{"compound": "Al3B2As5", "space_group": "Cm", "system": "neutral As vacancy (next to 1 B), 30-atom cell", "method": "r2SCAN", "maximum atomic displacement in the host lattice [Å]": 0.512}
{"compound": "orthorhombic Al4In3N7", "space_group": "No. 44", "system": "neutral Al_i center, 28-atom simulation cell", "method": "r2SCAN", "maximum atomic displacement in the host lattice [Å]": 1.017}
{"compound": "K2PdNiH6", "space_group": "P-3m1", "system": "neutral Ni interstitial, 30-atom cell", "method": "r2SCAN", "maximum atomic displacement in the host lattice [Å]": 0.712}
{"compound": "stillwellite-type lead borophosphate", "system": "neutral Li_i center, 24-atom simulation cell", "method": "HSE06", "maximum atomic displacement in the host lattice [Å]": 0.797}
{"compound": "Zr6N2O", "space_group": "Pnnm", "system": "neutral B interstitial, 36-atom cell", "method": "r2SCAN", "maximum atomic displacement in the host lattice [Å]": 0.153}
{"compound": "CaW2B6", "space_group": "Immm", "system": "neutral N interstitial, 27-atom cell", "method": "r2SCAN", "maximum atomic displacement in the host lattice [Å]": 0.255}
{"compound": "monoclinic C5SiTa5Ti", "space_group": "No. 8", "system": "neutral H_i center, 36-atom simulation cell", "method": "r2SCAN", "maximum atomic displacement in the host lattice [Å]": 0.309}
{"compound": "monoclinic Ba3Ge2In4", "space_group": "No. 12", "system": "neutral In_i center, 27-atom simulation cell", "method": "PBEsol", "maximum atomic displacement in the host lattice [Å]": 0.642}
{"compound": "cubic ordered W0.375Mo0.625", "space_group": "No. 229", "system": "neutral C_i center, 32-atom simulation cell", "method": "r2SCAN", "maximum atomic displacement in the host lattice [Å]": 0.359}
{"compound": "CsTiO6I", "space_group": "P312", "system": "neutral O interstitial, 27-atom cell", "method": "r2SCAN", "maximum atomic displacement in the host lattice [Å]": 0.428}
{"compound": "rhombohedral InTe8Zr4", "space_group": "No. 166", "system": "neutral Te_i center, 26-atom simulation cell", "method": "r2SCAN", "maximum atomic displacement in the host lattice [Å]": 0.586}
{"compound": "rhombohedral ordered Ga0.125Al0.875As0.5Sb0.5", "space_group": "No. 146", "system": "neutral Al_i center, 32-atom simulation cell", "method": "r2SCAN", "maximum atomic displacement in the host lattice [Å]": 0.845}
{"compound": "cubic O12SrW4", "space_group": "No. 229", "system": "neutral O_i center, 34-atom simulation cell", "method": "r2SCAN", "maximum atomic displacement in the host lattice [Å]": 0.038}
{"compound": "CaSnBr4", "space_group": "C2/m", "system": "neutral Ca interstitial, 36-atom cell", "method": "r²SCAN+rVV10", "maximum atomic displacement in the host lattice [Å]": 2.563}
{"compound": "triclinic AsBa2GaO", "space_group": "No. 2", "system": "neutral Ga_i center, 30-atom simulation cell", "method": "r2SCAN", "maximum atomic displacement in the host lattice [Å]": 1.190}
{"compound": "trigonal GeTe2Y3", "space_group": "No. 164", "system": "neutral H_i center, 24-atom simulation cell", "method": "r2SCAN", "maximum atomic displacement in the host lattice [Å]": 0.327}